Calculated properties

Ta2Cr3Si (R-3m) by DFT (r2SCAN) → magnitude of the Cr quadrupole coupling constant 19.3 MHz, maximum chromium nuclear quadrupole resonance (NQR) frequency 10.8 MHz, principal EFG component Vzz at the Si site -3.74 ×10²¹ V/m², quadrupole asymmetry parameter for silicon 0.00
CaCu2O4 (Pmna) by r2SCAN + SOC → spin-splitting energy ΔE (VB) 0.00 meV, valence-band linear Rashba/Dresselhaus spin-splitting coefficient 0.00 eV Å, spin-splitting energy ΔE (CB) 0.00 meV, linear spin-splitting coefficient of the conduction band 0.00 eV Å
ScZn2Al (Amm2) by DFT (r2SCAN) → L* 81, a* coordinate in CIELAB color space -3, b* (CIELAB color) 3, chroma C* 5
YSeI (Pmmn) by r2SCAN+rVV10 → volume 35.1 Å³ per atom